Q: What does r2SCAN meta-GGA give for CaSF [Cmce]?
A: The enthalpy of formation is -2.90 eV/atom.

Q: What does r2SCAN meta-GGA give for NbSbO5 [P2_1/c, monoclinic]?
A: The enthalpy of formation is -2.18 eV/atom.